DFT results

Crystal & Symmetry & System & Functional & 589 nm refractive index with excitonic contributions included \\
\hline
RbLiBr2 & Immm & at 6 GPa & HSE06+BSE & 1.903 \\
ScGaAl2N4 & Cmmm & - & HSE06+BSE & 2.590 \\